Computed values

| Compound | Symmetry | Method | Remark | Result |
|---|---|---|---|---|
| LaMg2MnN4 | Pmn21 | DFT (r2SCAN) | - | energy above the ground-state hull 82 meV per atom; E_coh 4.64 eV per atom; mass per unit volume 4.50 g/cc |
| orthorhombic Tb3SbO7 | #63 | r2SCAN shifted to the HSE06 gap | 4f levels left out | direct absorption onset at α = 1 μm⁻¹ 5.18 eV; calculated absorption onset relative to the band gap 0.50 eV; direct absorption onset at α = 10 μm⁻¹ 5.97 eV; 589 nm absorption coefficient due to k-conserving transitions 0.00 per μm; ideal solar cell efficiency for a 0.5 μm thick absorber with direct absorption only 0.0 % |